Simulation summary

1. InGaZnO4 (amorphous, low density, 5.53 g/cm³), O atom (bonded to 1 Ga and 2 Zn; 3.95 Å from the defect) at an O vacancy (charge +2; the missing O was bonded to 2 In and 1 Ga; nearest metals In at 2.2 Å, Ga at 2.3 Å, In at 2.4 Å, In at 3.3 Å and Ga at 3.6 Å): HSE06 on r2SCAN geometries (remark: such values missed their lab check; a learned potential made the glass) NQCC C_Q for ¹⁷O 4.44 MHz
2. hydroxylated monoclinic HfO2(-111), with 2.3 terminal OH and 2.3 bridging OH per nm², reaction O-H* + Ir(acac)3 → O-Ir(acac)2* + Hacac (first ligand exchange), 1.31 nm² cell: HSE06-D3(BJ)//r2SCAN+rVV10 (remark: not checked against measurements) E_des of the gaseous product 1.92 eV
3. initially bare Al(110), after adsorbing 13.3 S per nm², 0.90 nm² cell: r2SCAN+rVV10 (remark: a rebuilt layer, which a real surface needn't reach) mean Bader charge before modification of surface Al bonded to 1 S of the added atoms 0.07 e, ⟨q_Bader⟩ after modification, surface Al coordinated by 1 added S 0.43 e, avg. Al-Al back bond length, surface before modification, intact bonds, surface Al with 1 added S 2.834 Å, average length of the unbroken Al–Al back bonds after surface modification, for surface Al atoms with 1 added S attached 2.857 Å
4. W on In's site near the interface of amorphous Al2O3 on bixbyite In2O3(001), 0.9 Å into the bixbyite In2O3 from interface 1: HSE06 (remark: one site in one model; shallow levels aren't counted) stable charge state with the Fermi level at the valence band maximum of bixbyite In2O3 3 e, most stable charge state for E_F at the bixbyite In2O3 CBM 2 e
5. NH3 adsorbed on α-cristobalite SiO2(101) with 4.9 single silanols per nm², coverage 0.61 per nm², intact: r2SCAN+rVV10 Bader net charge on the adsorbed molecule or its fragments 0.09 e, adsorption-induced vacuum level shift -0.35 eV
6. monoclinic zirconia (space group P2_1/c, No. 14), defect pair of N on the O site and H at an interstitial site, charge -1, spin 1/2, on the O site with 3 Zr at a mean 2.09 Å, about C1 symmetry, nucleus: Zr with 7 O at 2.03 to 2.30 Å, 3.97 Å from the atom with the most spin: HSE06 (remark: hardly checked against measurements for such a metal; this charge is never the stable one; much of the isotropic part may be the PAW potential's error; the isotropic part is numerically unsure by about 3 MHz; the orbital term is left out, and may be large; the isotropic part lacks core polarization) smallest-magnitude principal value of the ⁹¹Zr hyperfine tensor 4.92 MHz, zirconium-91 principal hyperfine coupling (intermediate in magnitude) 5.30 MHz, ⁹¹Zr principal hyperfine coupling constant of largest magnitude 7.81 MHz
7. freestanding (11-20)-oriented film of wurtzite ZnO (P63mc, 10 cation layers thick), double-sided HF adsorption, 3 per side per 29 Å² cell: r2SCAN+rVV10 (remark: not checked against measurements) mean bond length in cation plane 1 from each surface, averaged over both sides 2.007 Å, mean bond length in cation plane 2 from each surface, averaged over both sides 1.969 Å, mean bond length in cation plane 3 from each surface, averaged over both sides 1.970 Å, mean bond length in cation plane 4 from each surface, averaged over both sides 1.969 Å, mean bond length in cation plane 5 from each surface, averaged over both sides 1.969 Å
8. tetragonal Hf0.5Zr0.5O2 in P42/nmc with Ge at 6.25% of the cation sites and uncompensated O vacancies at 1.56% of the O sites, fully relaxed, single Hf15Zr15Ge2O63 SQS: r2SCAN (remark: the same calculation in r2SCAN+rVV10 missed its lab check; the tetragonal cell is distorted, and is tetragonal only on average; functionals disagree widely) orientationally averaged static dielectric constant, clamped cell 52.5, ε_min^S (static, smallest principal value) 20.6, middle eigenvalue of the static dielectric tensor at fixed strain 37.7, largest eigenvalue of the static dielectric tensor at fixed strain 99.3
9. (CH3)3CNH_ads on molybdenum (111): RPBE//rev-vdW-DF2 (remark: the same calculation in rev-vdW-DF2 missed its lab check) formation energy relative to CH4(g), NH3(g) and H2(g) 2.85 eV
10. wurtzite GaN (space group P63mc), Fe on Ga's site next to interstitial H, charge 0, spin 2, about Cs symmetry, nucleus: Ga with 4 N at 1.93 to 1.95 Å, 3.24 Å from the atom with the most spin, mean of 2 alike: DD-PBE0 on HSE06 geometries (remark: the isotropic part lacks core polarization) isotropic hf interaction constant a of ⁶⁹Ga 14.4 MHz, Ga-69 dipolar hyperfine constant A_dip (A∥ = A_iso + 2A_dip) 1.28 MHz
11. transition state for diffusion of Cl into the Al-terminated θ-CuAl2(001) surface, 1.4 chlorine atoms nm⁻², on the path linking the energetically preferred shallow (≤ 2.15 Å) and deeper (2.15–4.3 Å) subsurface positions: rev-vdW-DF2 Cl local-mode frequency, lower of two normal to the migration path, host frozen 137 1/cm, Cl local vibrational mode (LVM) frequency, higher of two normal to the migration path, host frozen 273 1/cm
12. gaseous Ir(thd)(CO)2, name: dicarbonyl(2,2,6,6-tetramethyl-3,5-heptanedionato)iridium: ωB97M-V without VV10//ωB97X-D3(BJ) dipole moment μ 4.16 D